Simulation summary

An O atom (bonded to 2 In, 1 Ga and 1 Zn; 3.69 Å from the defect) at interstitial H (charge -1; as a hydroxyl; nearest metals Zn at 2.4 Å, Ga at 2.7 Å, In at 2.8 Å, In at 2.9 Å and Zn at 3.3 Å) in amorphous InGaZnO4 was studied in HSE06 on r²SCAN geometries (remark: such values missed their lab check; a learned potential made the glass; metals trap two of the electrons, and in HSE06 such forms are almost never as stable as charge +1; includes a lasting rearrangement of the glass), where its quadrupole coupling C_Q of ¹⁷O equals -3.53 MHz.